First-principles data

Q: What does HISS give for neutral antisite Si on the C sublattice (site 4 of 4) in GeSiC (space group P1) (48 atoms/cell)?
A: The DOS near EF (about ±0.4 eV) is 0.092 states/eV per atom.

Task: estimate the rVV10 result for a neutral Nb-on-W antisite in Nb2WCrC2 (space group P4mm) (24-atom cell).
Answer: DOS near EF (about ±0.4 eV) 0.504 states/eV per atom